Calculated properties

Calculations on CoPt2Pd2 (I4/mmm) with r2SCAN meta-GGA yield a unit-cell parameter a of 2.716 Å, a lattice constant c of 19.47 Å, a crystallographic density Dx of 15.31 g/cm3, a ⟨dNN⟩ of 2.661 Å and a shortest interatomic distance of 2.625 Å.